{"compound": "α-quartz silicon dioxide", "space_group": "No. 154", "system": "(V_{O}–C_{O}) defect complex, net spin 1 μB at charge +3 and 0 μB at charge +2, in a metastable form at charge +2", "method": "DD-r2SCAN", "remark": "one charge is never the lowest (negative U); a lower electronic state was found; the pair isn't bound at some charges; an unsure charge correction; such values missed their lab check", "relaxation energy (charge +3, from the geometry of charge +2) [eV]": 2.50, "relaxation energy (charge +2, from the geometry of charge +3) [eV]": 2.27}